First-principles data

At the DFT-PBEsol level, a (101)-oriented Pb₂Rh surface in #140 (6.7 Å film) shows a work function of 4.0 eV.